Compound; Space group; Functional; Result
hexagonal Nd3CuGeS7; P63; DFT (r2SCAN); "elastic stiffness C11 124 GPa; elastic stiffness C12 40.5 GPa; elastic stiffness C13 50.7 GPa; elastic stiffness C33 95.6 GPa; elastic stiffness C44 37.4 GPa"
NbPdCu; P-6m2; DFT (r2SCAN); "elastic stiffness C11 302 GPa; elastic stiffness C12 186 GPa; elastic stiffness C13 101 GPa; elastic stiffness C33 371 GPa; elastic stiffness C44 40.0 GPa"
orthorhombic NiPtCuGa; Pmmm; DFT (r2SCAN); "elastic stiffness C11 267 GPa; elastic stiffness C12 170 GPa; elastic stiffness C13 170 GPa; elastic stiffness C22 275 GPa; elastic stiffness C23 145 GPa; elastic stiffness C33 287 GPa"
cubic CaLaPd4; F-43m; DFT (r2SCAN); "elastic stiffness C11 140 GPa; elastic stiffness C12 92.6 GPa; elastic stiffness C44 47.1 GPa"